Calculated properties

Cu₆HfTaTe₇I (Cm) / strained cells' levels (r²SCAN, without spin-orbit coupling) / electron deformation potential 1.5 eV
CaSnN₂ (R3̄m), temperature: 300, carriers: electrons, doping: 19 / r²SCAN / electron deformation potential 6.4 eV / ε∞ (AMSET input) 6.6
ordered Sn₀.₅Ge₀.₅Se₀.₅S₀.₅ (P2₁/m) / strained cells' levels (r²SCAN, without spin-orbit coupling) / electron deformation potential 4.0 eV
ordered Cd₀.₅Zn₀.₅Sb₁.₅As₀.₅ (P4₁) / strained cells' levels (r²SCAN, without spin-orbit coupling) / electron deformation potential 2.9 eV
Ag₂MgGeTe₄ (I4̄), temperature: 900, bands: hse06, carriers: electrons, doping: 19 / strained cells' levels (r²SCAN, without spin-orbit coupling) / electron deformation potential 3.0 eV
ordered PbTe₀.₅Se₀.₅ (R3̄m), temperature: 900, bands: hse06, carriers: electrons, doping: 19 / strained cells' levels (r²SCAN, without spin-orbit coupling) / electron deformation potential 2.4 eV
ordered Mg₂.₅Zn₀.₅Sb₂ (Pm) / strained cells' levels (r²SCAN, without spin-orbit coupling) / electron deformation potential 1.7 eV
MgGeSb2 (I-42d), temperature: 900, bands: hse06, carriers: electrons, doping: 19 / strained cells' levels (r²SCAN, without spin-orbit coupling) / electron deformation potential 2.8 eV
ordered Sn₀.₅Ge₀.₅Te (R3m), temperature: 300, bands: hse06, carriers: electrons, doping: 19 / strained cells' levels (r²SCAN, without spin-orbit coupling) / electron deformation potential 2.8 eV
BaThP₂ (R3̄m), temperature: 600, bands: hse06, carriers: electrons, doping: 19 / strained cells' levels (r²SCAN, without spin-orbit coupling) / electron deformation potential 5.0 eV
InRhS₃ (I4₁/amd), temperature: 600, bands: hse06, carriers: electrons, doping: 19 / strained cells' levels (r²SCAN, without spin-orbit coupling) / electron deformation potential 4.0 eV
KSnSb (P63mc), temperature: 300, bands: hse06, carriers: electrons, doping: 19 / strained cells' levels (r²SCAN, without spin-orbit coupling) / electron deformation potential 2.1 eV
rock-salt lanthanum phosphide, temperature: 900, bands: hse06, carriers: electrons, doping: 19 / strained cells' levels (r²SCAN, without spin-orbit coupling) / electron deformation potential 5.3 eV
double perovskite Ba₂ZnMoO₆, temperature: 900, bands: hse06, carriers: electrons, doping: 19 / strained cells' levels (r²SCAN, without spin-orbit coupling) / electron deformation potential 0.6 eV
Sr₅Al₂Sb₆ (Pbam), temperature: 300, bands: hse06, carriers: electrons, doping: 19 / strained cells' levels (r²SCAN, without spin-orbit coupling) / electron deformation potential 1.8 eV
Zr₁₀Co₅Ir₄CuSn₂Bi₈ (P4̄), temperature: 900, bands: hse06, carriers: electrons, doping: 19 / strained cells' levels (r²SCAN, without spin-orbit coupling) / electron deformation potential 0.7 eV